Computed values

crystal & space group & method & remark & E_f [eV/atom] \\
\hline
intermetallic IrCoAl₂ & P4/mmm & BEEF-vdW & - & -0.8 \\
Ag₄TeSe₂S₃ & C2/m & PET-OMat-S (machine-learned potential) & - & 0.0 \\
Rb₄IBr₃F₄ & Amm2 & DFT-HSE06 & - & -1.9 \\
intermetallic HfZr₃Ir₄Ni₄ & Cm & r²SCAN-L & doubtful: it includes the strain energy of another functional's geometry & -0.7 \\
CuGeO₃ & P2₁/c & r²SCAN+D3(BJ) & - & -1.3 \\
Hf₃Zr₆Ti₃Fe₂Se₄ & P31m & DFT-HSE06 & doubtful: it includes the strain energy of another functional's geometry & -0.5 \\
Ga₆N₅P & R3 & PBEsol+D3 & doubtful: it includes the strain energy of another functional's geometry & -0.6 \\
strontium ruthenium aluminum oxide (SrRuAlO₆) & P312 & DFT-HSE06 & doubtful: it includes the strain energy of another functional's geometry & -1.8 \\
intermetallic Ca₄Au₃Bi & R-3m & DFT (LDA) & doubtful: it includes the strain energy of another functional's geometry & -0.8 \\
K2SrZn2Se4 & C2/m & DFT-PBEsol & - & -1.2 \\
Sr3Ta2O8 & R-3m & DFT-r2SCAN & - & -3.2 \\
calcium iridium oxide (CaIrO₄) & C2/c & DFT-r2SCAN & - & -1.6 \\